Simulation summary

compound & space group & case & functional & remark & electron vd,max (600 K) [10⁷ cm/s] & field E at which electron vd reaches 90% of v_max at 600 K [kV/cm] & field of maximum electron drift velocity E_peak (T = 600 K) [kV/cm] & (v_peak − vd(2E_peak))/v_peak for electrons at 600 K [%] & 600 K electron drift velocity under an applied field of 100 kV/cm [10⁷ cm/s] & mean electron energy ⟨E⟩ (F = 100 kV/cm, T = 600 K) [eV] \\
\hline
beta-trisilicon tetranitride & P6₃/m & bands: hse06, direction: fastest, kelvin: 600, field: 100, length: 50, height: 1.4 & ensemble Monte Carlo (on r2SCAN's valleys corrected by HSE06, with an input set by hand) & with an input chosen by hand & 2.56 & 560 & 780 & 26 & 0.77 & 0.086 \\